Simulation summary

The band of the torsion of OH bonded to B (mixed with the bend of OH bonded to Hf and Si; one mode per cell) at the reacting site after the step B-O-H* + Hf(NMe2)4 → B-O-Hf(NMe2)3* + HNMe2 (earlier: BCl3 binds at O-H and loses Cl as HCl, then H2O replaces the grafted group's Cl with OH, releasing HCl (twice)) on α-cristobalite SiO2(101) surface with 4.9 single silanol groups per nm² (lateral cell size 1.6 nm²) was studied in rev-vdW-DF2 (remark: not checked against measurements; the product may have lower forms; less sure, as it couples to atoms that were held), where its per-cell infrared absorption intensity for light polarized normal to the surface equals 0.9 km/mol. A Ga atom (with a share of the trapped electrons; neighbours O at 1.82, 1.86 and 1.91 Å; nearest metal In at 2.63 Å; 1.71 Å from the defect) at an O vacancy (charge 0; the missing O was bonded to 2 In and 1 Ga; nearest metals In at 1.5 Å, Ga at 1.7 Å, Zn at 2.5 Å, In at 2.7 Å and Ga at 3.0 Å) in InGaZnO4 in a low-density amorphous state at 4.75 g/cm³ was studied in DFT-r2SCAN (remark: not checked against measurements; a learned potential made the glass; includes a lasting rearrangement of the glass; with the core hole its sign may differ), where its initial-state Ga 1s core-level binding energy shift relative to the Ga average in the defect-free film equals 0.20 eV and its Ga 1s binding energy shift in the initial-state approximation, relative to the same atom without the defect equals 0.23 eV. Within DFT-HSE06, a Zn dopant on an Al site neighboring a C dopant on an Al site in sapphire (Al2O3) (q = -1, S = 1/2, approximately C1 symmetry) is found to have a sum of Al atomic spin populations of 0.05 electrons, a sum of C atomic spin populations of 0.67 electrons, a sum of O atomic spin populations of 0.28 electrons and a sum of Zn atomic spin populations of 0.00 electrons. Within DFT-HSE06, an Ir interstitial defect in baddeleyite-type HfO2 (charge +2, spin 1/2, about Ci symmetry, nucleus: Hf with 7 O at 2.02 to 2.29 Å, 4.73 Å from the atom with the most spin, mean of 2 alike) (remark: hardly checked against measurements for such a metal; the isotropic part lacks core polarization) is found to have a smallest-magnitude principal value of the ¹⁷⁷Hf hyperfine tensor of 7.14 MHz, a ¹⁷⁷Hf HFC principal value Aii (second largest in magnitude) of 7.33 MHz and a largest-magnitude principal value of the ¹⁷⁷Hf hyperfine tensor of 11.4 MHz. Within r²SCAN on HSE06 geometries, Zn on La's site in hexagonal La2O3 (P-3m1) (charge +2, spin 3/2, about C3v symmetry, nucleus: La with 7 O at 2.30 to 2.70 Å, 2.7 Å from the atom with the most spin, mean of 3 alike) (remark: a lower, rearranged state exists; the ground state is unsure; the isotropic part lacks core polarization) is found to have an isotropic HFCC for lanthanum-139 of -1.71 MHz and a b(¹³⁹La) (A∥ = a_iso + 2b) of 10.2 MHz. Within r²SCAN+rVV10, a bilayer of GaSe-type GaInS2 (S-Ga-In-S from the bottom) on PtSe2 in AbC CbbC stacking (site letters run upward, cations lowercase and anions uppercase, layers constrained to equal in-plane lattice constants) (remark: not checked against measurements) is found to have an energy relative to AbC AccA stacking of 80.70 meV per unit cell, an interlayer separation measured between the facing planes of atoms of 3.859 angstrom and a change in electrostatic potential from the bottom vacuum to the top vacuum of -356.6 mV. The reaction GeH4 → GeH3* + H* (dissociative adsorption) on pristine Cu(111) surface (0.88 nm² slab cell) was studied in rev-vdW-DF2//r²SCAN+rVV10 (remark: not checked against measurements), where its adsorption energy before reaction (negative if bound) equals -0.21 eV and its reaction energy relative to the separated reactants equals -0.77 eV. Within DFT-r2SCAN, a Zn atom (bonded to 4 O; 3.68 Å from the defect) at an O vacancy (charge +2; the missing O was bonded to 2 In and 1 Ga; nearest metals In at 2.2 Å, Ga at 2.8 Å, In at 3.0 Å, Zn at 3.2 Å and Ga at 3.3 Å) in amorphous indium gallium zinc oxide with an atomic ratio of In:Ga:Zn = 1:3:2 (remark: not checked against measurements; a learned potential made the glass; without the cell's charged background, about 0.2 eV higher per unit of positive charge; with the core hole its sign may differ) is found to have an initial-state Zn 1s core-level binding energy shift relative to the Zn average in the defect-free film of 0.07 eV and a Zn 1s binding energy shift in the initial-state approximation, relative to the same atom without the defect of 0.05 eV.